Computed values

| formula | symmetry | system | method | result | lab value |
|---|---|---|---|---|---|
| NpLiO4 | P2_1/c | - | r2SCAN+rVV10 | density 6.67 g/cm³; energy above competing phases 23 meV/atom; cohesive energy 5.58 eV/atom | - |
| CdH4P2O4 | C2/c | - | r2SCAN+rVV10 | density 3.13 g/cm³; energy above competing phases 50 meV/atom; cohesive energy 3.85 eV/atom | - |
| cubic Rb3Sb | - | - | r2SCAN+rVV10 | density 3.76 g/cm³; cohesive energy 1.84 eV/atom | Rb3Sb (cubic): density 3.64 g/cm³ (X-ray density) |
| SnCdSm | P-62m | - | r2SCAN | density 8.07 g/cm³; energy above competing phases 73 meV/atom; states at Fermi level 0.74 per eV per atom | - |
| Na3VO4 | Pnma | - | r2SCAN | density 2.58 g/cm³; energy above competing phases -79 meV/atom; cohesive energy 4.75 eV/atom | Na3VO4 (cubic): density 2.722 g/cm³ |
| HgSb2S4 | C2/m | - | r2SCAN+rVV10 | density 5.05 g/cm³; energy above competing phases 26 meV/atom; cohesive energy 2.91 eV/atom | - |
| Y5Pd2Bi | I4/mcm | - | r2SCAN | density 6.84 g/cm³; energy above competing phases 4 meV/atom; cohesive energy 4.64 eV/atom; states at Fermi level 0.71 per eV per atom | - |
| LiSc2CCl2 | P-3m1 | - | r2SCAN | density 3.13 g/cm³; energy above competing phases 16 meV/atom; cohesive energy 4.91 eV/atom; states at Fermi level 0.30 per eV per atom | - |
| LaCI | C2/m | - | vdW-DF-cx | density 5.54 g/cm³; states at Fermi level 0.31 per eV per atom | - |
| RaBaO2 | Fd-3m | - | r2SCAN | density 7.33 g/cm³; energy above competing phases 5 meV/atom; cohesive energy 4.93 eV/atom | - |
| W2B | I4/mcm | - | PBE | density 16.86 g/cm³; energy above competing phases -15 meV/atom; cohesive energy 7.94 eV/atom; states at Fermi level 0.60 per eV per atom | density 17.13 g/cm³ (X-ray density) |
| Ir9Y8Na3 | P4/mmm | - | r2SCAN+rVV10 | density 9.97 g/cm³; energy above competing phases 134 meV/atom; cohesive energy 5.91 eV/atom; states at Fermi level 0.31 per eV per atom | - |
| LiGe2N3 | Cmc2_1 | - | r2SCAN | density 4.86 g/cm³; cohesive energy 4.40 eV/atom | - |
| ZrAsP | P4/nmm | - | LDA | density 6.27 g/cm³; states at Fermi level 0.29 per eV per atom | - |
| CaPd6Sn | P4/mmm | - | r2SCAN | density 9.97 g/cm³; energy above competing phases 32 meV/atom; cohesive energy 4.25 eV/atom; states at Fermi level 0.56 per eV per atom | - |
| NeArAs4O6 | Cm | - | vdW-DF3-opt2 | density 3.29 g/cm³ | - |
| Sc2MgCaO5 | Cmcm | - | r2SCAN | density 3.80 g/cm³; cohesive energy 6.40 eV/atom | - |
| BaRb3H5 | P6_3/mmc | - | LDA | density 3.39 g/cm³ | - |
| Al4Co2Ca4Si9 | P-3m1 | - | r2SCAN | density 2.87 g/cm³; energy above competing phases 32 meV/atom; cohesive energy 4.31 eV/atom; states at Fermi level 0.19 per eV per atom | - |
| HfSi2PoO8 | C2/m | - | r2SCAN | density 6.10 g/cm³; energy above competing phases 139 meV/atom; cohesive energy 6.00 eV/atom | - |
| MgLiH3 | R-3 | - | r2SCAN | density 1.19 g/cm³; energy above competing phases 19 meV/atom; cohesive energy 2.39 eV/atom | - |
| spinel Rh2ZnO4 | - | - | r2SCAN | density 7.20 g/cm³; energy above competing phases -37 meV/atom; cohesive energy 4.53 eV/atom | - |
| TiFeRuSi | F-43m | - | r2SCAN | density 7.84 g/cm³; energy above competing phases 39 meV/atom; cohesive energy 5.79 eV/atom | - |
| SrCl2 | P-42_1m | - | r2SCAN+rVV10 | density 3.16 g/cm³; energy above competing phases 23 meV/atom; cohesive energy 4.43 eV/atom | SrCl2 (Fm-3m): density 3.094 g/cm³, cohesive energy 295.2 kcal/mol, or 4.267 eV per atom |
| InLaI | P-3m1 | - | vdW-DF-cx | density 5.91 g/cm³; energy above competing phases 6 meV/atom; states at Fermi level 0.07 per eV per atom | - |
| CdPd2La2 | P4/mbm | - | r2SCAN+rVV10 | density 8.24 g/cm³; energy above competing phases -20 meV/atom; cohesive energy 4.51 eV/atom; states at Fermi level 0.60 per eV per atom | - |
| Rh2SrGe2 | I4/mmm | - | r2SCAN | density 7.64 g/cm³; energy above competing phases -110 meV/atom; cohesive energy 4.94 eV/atom; states at Fermi level 0.27 per eV per atom | - |
| Ca3Li4Si2N6 | C2/m | - | r2SCAN | density 2.86 g/cm³; cohesive energy 4.53 eV/atom | - |
| YPtGe2 | Immm | - | PBEsol | density 9.41 g/cm³; states at Fermi level 0.33 per eV per atom | - |
| B19 TiPt | Pmma | - | r2SCAN+rVV10 | density 13.21 g/cm³; energy above competing phases 6 meV/atom; cohesive energy 6.51 eV/atom; states at Fermi level 0.85 per eV per atom | - |
| Sc4Ra5O11 | Pc | non-spin-polarized | r2SCAN | density 6.96 g/cm³; cohesive energy 5.96 eV/atom | - |
| Ir2ZrSi2 | P4/nmm | - | r2SCAN | density 11.24 g/cm³; cohesive energy 6.86 eV/atom; states at Fermi level 0.546 per eV per atom | - |